Simulation summary

compound  system  method  remark  result
gaseous Zn(OH)⁻  singlet, anion of: hydroxozinc  ωB97X-D3(BJ)  -  harmonic wave number ν̃ of vibration 1 of 3 in order of increasing energy 411 cm⁻¹; harmonic wave number ν̃ of vibration 2 of 3 in order of increasing energy 530 cm⁻¹; harmonic wave number ν̃ of vibration 3 of 3 in order of increasing energy 3843 cm⁻¹
Si(111) with 100% of its topmost atoms present as Si–H (one H each)  band of the antisymmetric C-H stretch of CH3 bonded to N (6 modes per cell) at the reacting site after the step Si-H* + Hf(NEtMe)4 → Si-Hf(NEtMe)3* + HNEtMe, slab model with a cell area of 1.2 nm²  r²SCAN+rVV10  the product may have lower forms  intensity-weighted ⟨ν̃_harm⟩ 3013 cm⁻¹; 0→1 transition wavenumber (Morse oscillator estimate) 2878 cm⁻¹; harmonic wavenumber after deuteration (H → D) 2230 cm⁻¹